Calculated properties

Li₂InBS₄ (Ama2) | DFT (r2SCAN) | hole mass (harmonic mean over directions): 1.058 m_e | energy relative to the I-4 order: 44.71 meV/atom
Tm2PdPtSb2 (P-4m2) | DFT (r2SCAN) | volume: 23.5 Å³/atom
AlBP2 (R3m), on the lattice of AlBAs2 | DFT (r2SCAN) | mean distance to the nearest neighbour: 2.173 Å | mean distance from the P site to its first shell of neighbours: 2.269 Å
HfZr₂TiO₈ (C222) | DFT-LDA | volume: 13.1 Å³/atom